Calculated properties

SnGeS2Se2 (space group Pm), +1.6% uniaxial strain along [001] by PBE+D3(BJ) -> volume 22.6 Å³/atom